- (011̄2) facet of InF₃, ligand transfer F* + GeCl4 → Cl* + GeFCl3, which hands Cl to a top In atom (originally bonded to 6 F), 1.17 nm² supercell: r2SCAN+rVV10 (remark: this method missed its lab check on barriers; a more strongly bound state lies off this path) overall activation energy with desorption included, taken as the largest climb from any state to a later one 0.36 eV
- near-interface O vacancy in SiO₂/Si(001), 0.3 Å from interface 1 on the Si side: TASK (remark: one site in one model; one charge is only metastable; includes a wider rearrangement of the stack; its rebonding leaves an atom further out short of a bond; the same calculation in HSE06 missed its lab check) defect level (+2/+1) above EV of silicon -0.64 eV, defect level (+2/0) above EV of silicon -1.77 eV
- a-In-Ga-O (cation ratio In:Ga = 1:1), Ga atom (bonded to 5 O; 2.73 Å from the defect) at interstitial H (charge -1; as H on metal; nearest metals In at 1.7 Å, Ga at 2.7 Å, In at 2.8 Å, Ga at 2.8 Å and Ga at 3.4 Å): r2SCAN (remark: not checked against measurements; a learned potential made the glass; usually not the lowest form at this charge; without the cell's charged background, about 0.2 eV higher per unit of positive charge; with the core hole its sign may differ) Ga 1s BE shift (initial state only) vs. mean Ga BE of the defect-free film -0.02 eV, initial-state gallium 1s core-electron binding energy minus that of the same atom without the defect 0.20 eV
- tungsten mononitride [No. 221], one S atom captured by the W monovacancy, S coordinated by 3 W and 3 N, host N displaced from the lattice sites: r2SCAN+rVV10 on rescaled r2SCAN geometries (remark: not checked against measurements; the lowest interstitial has a host atom off its site, which may take a high barrier to reach; in the undisturbed crystal it would dissolve less, bind to vacancies more strongly and perhaps move faster) binding energy Eb between the vacancy and the S interstitial (zero-point vibrations omitted, positive if binding is favourable) 3.64 eV, S–vacancy binding energy (relative to interstitial S, positive for attraction, with r2SCAN ZPE correction) 3.65 eV